{"compound": "MoSnS2Se2", "system": "sheet", "method": "r²SCAN", "remark": "doubtful", "work function [eV]": 5.7}